When S on N's site next to Zn on Al's site in wurtzite AlN (space group P63mc) (charge +1, spin 1/2, about Cs symmetry, nucleus: N with 3 Al at 1.91 Å and 1 Zn at 2.14 Å, with the most spin) is calculated with PBEsol on HSE06 geometries, the isotropic ¹⁴N hfcc is 9.25 MHz, the axial part b of the ¹⁴N hyperfine interaction (A∥ = a_iso + 2b) is 17.1 MHz, the ¹⁴N nuclear quadrupole coupling constant is 3.40 MHz and the Voronoi spin population of the atom is 0.359 electrons.
We ran r²SCAN on HSE06 geometries on a beryllium interstitial paired with substitutional manganese on the gallium site (Beᵢ–Mn(Ga)) in wurtzite GaN (space group P6₃mc, no. 186) (charge +2, spin 2, about Cs symmetry, nucleus: N with 1 Mn at 1.93 Å and 3 Ga at 1.97 to 1.98 Å, 1.93 Å from the atom with the most spin) (remark: in a test radical the isotropic part was over 25% off the all-electron value) and found that its isotropic ¹⁴N hfcc is -2.23 MHz and its axial part b of the ¹⁴N hyperfine interaction (A∥ = a_iso + 2b) is -1.54 MHz.
When substitutional magnesium on the silicon site paired with substitutional hafnium on the silicon site (Mg(Si)–Hf(Si)) in β-Si₃N₄ (space group P6₃/m, no. 176) (charge -1, spin 1/2, about Cs symmetry, nucleus: N with 3 Si at 1.72 to 1.74 Å, 2.73 Å from the atom with the most spin, mean of 2 alike) is calculated with HSE06 hybrid DFT, the isotropic ¹⁴N hfcc is 1.78 MHz, the axial part b of the ¹⁴N hyperfine interaction (A∥ = a_iso + 2b) is 1.29 MHz, the ¹⁴N nuclear quadrupole coupling constant is -2.30 MHz, the electric field gradient asymmetry parameter is 0.13, the Voronoi spin population of the atom is 0.018 electrons and the integrated s spin density inside the atomic PAW sphere is 0.001 electrons.
When substitutional nitrogen on the oxygen site paired with substitutional indium on the hafnium site (N(O)–In(Hf)) in monoclinic HfO₂ (space group P2₁/c, no. 14) (charge +1, spin 1/2, on the O site with 3 Hf at a mean 2.08 Å, about C1 symmetry, nucleus: N with 1 O at 1.39 Å and 2 Hf at 2.14 to 2.25 Å, part of the defect and with the most spin) is calculated with PBEsol on HSE06 geometries, the isotropic ¹⁴N hfcc is 21.6 MHz, the axial part b of the ¹⁴N hyperfine interaction (A∥ = a_iso + 2b) is 35.9 MHz, the ¹⁴N nuclear quadrupole coupling constant is -6.62 MHz and the Voronoi spin population of the atom is 0.704 electrons.
We ran DD-PBE0 on HSE06 geometries on an oxygen-on-nitrogen antisite paired with substitutional boron on the silicon site (O(N)–B(Si)) in sinoite (Si₂N₂O) (charge -1, spin 1/2, about C1 symmetry, nucleus: N with 1 B at 1.54 Å and 2 Si at 1.70 to 1.71 Å, 1.54 Å from the atom with the most spin) (remark: this charge is never the stable one) and found that its isotropic ¹⁴N hfcc is 13.2 MHz, its axial part b of the ¹⁴N hyperfine interaction (A∥ = a_iso + 2b) is 2.55 MHz, its ¹⁴N nuclear quadrupole coupling constant is -2.12 MHz and its Voronoi spin population of the atom is 0.060 electrons.
When substitutional silicon on the boron site paired with substitutional carbon on the boron site (Si(B)–C(B)) in hexagonal BN (at the measured lattice, charge +1, spin 1/2, about C1 symmetry, nucleus: N with 1 C at 1.34 Å, 1 B at 1.48 Å and 1 Si at 1.74 Å, 1.74 Å from the atom with the most spin) is calculated with r²SCAN on HSE06 geometries (remark: in a test radical the isotropic part was over 25% off the all-electron value), the isotropic ¹⁴N hfcc is 26.4 MHz and the axial part b of the ¹⁴N hyperfine interaction (A∥ = a_iso + 2b) is 2.28 MHz.